DFT-r2SCAN gives ScPd$_2$ (C2/m, monoclinic) an atomic volume of 16.4 Å3/atom.